Simulation summary

Formula & Symmetry & Method & Result \\
\hline
La8IrAl2 intermetallic & C2/m & DFT (r2SCAN) & states at Fermi level with spin-orbit coupling 0.88 per eV per atom; cohesive energy with spin-orbit coupling 4.38 eV/atom \\
RbLiBi2Mo4O16 & C2/c & DFT (r2SCAN) & field gradient Vzz (Rb) -5.88 ×10²¹ V/m²; field gradient's asymmetry (Rb) 0.84; quadrupole coupling size (Rb) 19.0 MHz; highest NQR line (Rb) 10.6 MHz; field gradient Vzz (Li) 0.143 ×10²¹ V/m²; field gradient's asymmetry (Li) 0.38 \\
yttrium zirconium phosphide Y3ZrP4 & Cmmm & DFT (r2SCAN) & formation energy -1.78 eV per atom \\
Rb2GeBr6 & Fm-3m & r2SCAN+rVV10 & calculated band gap 0.88 eV \\